1. SnPb5Se5Te [#156]: PET-MAD-S 1.6 (machine-learned potential) (remark: without LO-TO splitting) top zone-centre optical mode 160 cm-1
2. ScPt2Cd [#123]: DFT-r2SCAN B0 153 GPa
3. P4Se2S3 [C2/c], on the lattice of As4Se2S3: r2SCAN+D3(BJ) average nearest-neighbor distance 2.163 angstrom, avg. NN distance at the P site (3 neighbors) 2.235 angstrom
4. AgCuCdSiTe4 [I-4], +1.6% biaxial strain in the (001) plane, other dimensions held: DFT-r2SCAN computed energy band gap 0.5 eV
5. Sn3SeTe2 [P-3m1], +0.5% uniaxial strain along [0001]: DFT-r2SCAN unit-cell edge length a 4.421 angstrom, cell length c 10.85 angstrom, density 6.242 g/cm3, average nearest-neighbor distance 3.107 angstrom, min. Se–1NN distance 3.040 angstrom, d_max from Se to its first coordination shell 3.040 angstrom
6. Ti3NbRu2 [P4/mmm]: DFT-PBEsol (remark: without LO-TO splitting) top zone-centre optical mode 344 cm-1
7. BaSrAgBi [F-43m]: DFT-HSE06 atomic volume 35 Å^3/atom
8. Ir2CoNiSi2 [#156]: r2SCAN-L (remark: doubtful: it includes the strain energy of another functional's geometry) ΔEf -0.3 eV/atom